Computed values

When SiH3(NiPr2) adsorbate on chlorinated P2_1/c HfO2(-111), 2.3 terminal and 6.9 bridging Cl nm⁻² (associative (non-dissociative) adsorption at 0.76 nm⁻²) is calculated with r2SCAN+rVV10, the minimum non-bonding separation of adsorbate H from surface Cl is 2.79 Å. We ran harmonic transition-state theory on optB88-vdW//rev-vdW-DF2 on the reaction Si2H6* → 2 SiH3* on Ru/Si-terminated CsCl-type RuSi(110) precovered with 2.1 tmm per nm² (0.97 nm² cell, tmm: trimethylenemethane) (remark: the same calculation in rev-vdW-DF2 missed its lab check on clean surfaces' barriers; an adsorbate has partly split; it may split as it lands) and found that its log10(k_1/s⁻¹), forward step, T = 200 °C is 5.1, its log10(k_1/s⁻¹), forward step, T = 300 °C is 6.5 and its log10(k_1/s⁻¹), forward step, T = 400 °C is 7.6. When a wurtzite-phase Al0.67Sc0.33N(0001) layer between two platinum (111) contacts held at the same potential (8 cation planes thick, ordered alloy with zigzag chains of the rarer cation, fcc Pt strained to fit the film, single domain, with 1/3 O added for each outermost cation at its top interface, polarized toward the top interface) is calculated with PBEsol with a finer k-mesh on r2SCAN+rVV10 geometries (remark: the same calculation in HSE06 missed its lab check; an interface reacted), the electron Schottky barrier height with polarization pointing away from the interface is 1.35 eV, the electron injection barrier at the electrode to which the polarization points is 0.72 eV, the hole barrier height for polarization directed away from the interface is 1.22 eV and the Φ_p (P pointing toward the interface) is 1.84 eV. When gaseous Se(SH)2 (name: bis(sulfanyl)selenium) is calculated with binary-encounter-Bethe (BEB) theory on G0W0 levels//ωB97X-D3(BJ) (remark: not checked against measurements), the total electron-impact ionization cross section at 10 eV is 0.157 Å², the total electron-impact ionization cross section at 12 eV is 1.27 Å², the total electron-impact ionization cross section at 15 eV is 3.33 Å², the total electron-impact ionization cross section at 20 eV is 6.59 Å², the total electron-impact ionization cross section at 30 eV is 10.6 Å² and the total electron-impact ionization cross section at 50 eV is 13.0 Å².